Relaxed structures from a DFT study of the aqueous oxidation of the Si-Si bond of SiH(SiH3)F-SiH3 (a cluster model of silicon) by H2O2 with NH3; 3 further explicit waters, its parts already together, multistep oxidation

They can include metastable forms and fragments. Learned potentials proposed many of the starting structures.

The reactants' complex (1 F, 18 H, 1 N, 5 O and 3 Si atoms, singlet), relaxed in B3LYP-D4 in a continuum of water:
28
pbc="F F F"
F -1.477 -4.045 -0.218
Si -1.117 -2.415 -0.13
Si 1.227 -2.342 0.007
Si -2.29 -1.676 1.769
O -0.726 0.101 -0.074
O -0.424 0.704 -1.343
N -2.101 2.734 -1.364
O 2.207 1.301 -1.828
O 0.785 1.358 1.681
O 3.302 1.217 0.663
H -1.666 -1.918 -1.412
H 1.789 -3.721 0.023
H 1.652 -1.66 1.256
H 1.813 -1.621 -1.151
H -1.43 -0.809 2.616
H -3.502 -0.907 1.384
H -2.723 -2.839 2.593
H -0.124 0.576 0.58
H -1.083 1.511 -1.371
H -3.058 2.436 -1.161
H -1.853 3.432 -0.658
H -2.128 3.221 -2.263
H 2.525 0.592 -2.408
H 1.263 1.071 -1.642
H 0.724 0.871 2.517
H 1.735 1.283 1.402
H 3.691 0.341 0.809
H 2.988 1.206 -0.278

The products' complex (1 F, 18 H, 1 N, 5 O and 3 Si atoms, singlet), relaxed in B3LYP-D4 in a continuum of water:
28
pbc="F F F"
F -2.615 -2.211 -1.18
Si -1.161 -1.182 -1.152
Si -2.519 0.55 -1.989
Si 1.798 -0.469 -1.732
O -1.062 -1.408 0.541
O 0.322 -0.164 -1.09
N 1.333 -1.25 1.962
O 2.29 1.39 1.837
O -1.627 0.988 1.985
O 0.226 2.169 0.235
H -0.484 -2.186 -2.024
H -3.707 0.774 -1.113
H -1.849 1.872 -2.155
H -3.061 0.182 -3.331
H 1.72 -0.756 -3.189
H 2.449 -1.633 -1.07
H 2.651 0.728 -1.529
H -1.728 -2.029 0.874
H 1.699 -0.266 1.94
H 1.171 -1.531 2.935
H 2.027 -1.883 1.55
H 0.435 -1.318 1.425
H 1.589 1.81 1.28
H 2.236 1.838 2.695
H -1.485 0.124 1.548
H -1.064 1.588 1.453
H 0.227 1.351 -0.331
H 0.188 2.921 -0.374

An intermediate (1 F, 18 H, 1 N, 5 O and 3 Si atoms, singlet), relaxed in B3LYP-D4 in a continuum of water:
28
pbc="F F F"
F 3.628 0.352 1.917
Si 2.02 0.494 1.173
Si 1.683 -1.815 1.547
Si 2.943 1.228 -0.867
O -0.087 1.901 0.128
O 0.267 0.529 0.476
N -0.492 -1.012 -1.688
O -1.867 -0.42 1.844
O -3.099 -0.825 -0.539
O -2.354 1.685 -1.379
H 1.622 1.515 2.182
H 0.478 -2.405 0.899
H 1.574 -2.102 3.006
H 2.86 -2.586 1.051
H 3.273 2.684 -0.861
H 2.047 0.995 -2.036
H 4.224 0.522 -1.164
H -0.908 1.785 -0.422
H -0.096 -0.416 -0.912
H -1.493 -1.177 -1.465
H -0.413 -0.521 -2.584
H 0.01 -1.903 -1.744
H -1.06 -0.034 1.412
H -2.241 0.3 2.374
H -3.966 -1.256 -0.514
H -2.789 -0.746 0.4
H -2.973 2.386 -1.125
H -2.79 0.843 -1.111
